{"formula": "CoNiTe4", "sg": "P-3m1", "case": "(10-10) surface, 13.3 Å film", "xc": "DFT-LDA", "remark": "doubtful: it includes the strain energy of another functional's geometry", "γ_surf [J/m²]": 0.77}
{"formula": "polar orthorhombic zirconia", "case": "(100) facet, 10.6 Å film", "xc": "rigid-ion Morse (force field)", "remark": "doubtful: the cells may differ in a second way, such as a distortion that only some of them made, so their differences needn't come from the stated change", "γ_surf [J/m²]": 2.06, "experiment": "ZrO2 (monoclinic, P21/c): mean surface energy = 2.9 J/m² (surface enthalpy, hydrated surface, averaged over facets, calorimetry on nanoparticles)"}
{"formula": "SnS2", "sg": "I-42d", "case": "(110) surface, 15.2 Å film", "xc": "DFT (PBE)", "γ_surf [J/m²]": 0.49}
{"formula": "MoTi", "sg": "#65", "case": "(010) facet, 4.6 Å film", "xc": "WC", "remark": "doubtful: it includes the strain energy of another functional's geometry", "γ_surf [J/m²]": 2.44}
{"formula": "rock-salt barium selenide", "case": "(001) facet, 10.0 Å film", "xc": "DFT (PBE)", "γ_surf [J/m²]": 0.29}
{"formula": "In2Ga3PAs4", "sg": "I-4m2", "case": "(100) surface, 8.2 Å film", "xc": "PBE+D3(BJ)", "remark": "doubtful: it includes the strain energy of another functional's geometry", "γ_surf [J/m²]": 0.76}
{"formula": "ordered In0.5Al0.5N", "sg": "#166", "case": "(10-10) facet, 3.6 Å film", "xc": "DFT (PBE)", "γ_surf [J/m²]": 1.72}
{"formula": "La4N2S3", "sg": "#58", "case": "(100) facet, 13.6 Å film", "xc": "PET-OMat-S (machine-learned potential)", "remark": "doubtful: the cells may differ in a second way, such as a distortion that only some of them made, so their differences needn't come from the stated change", "γ_surf [J/m²]": 1.01}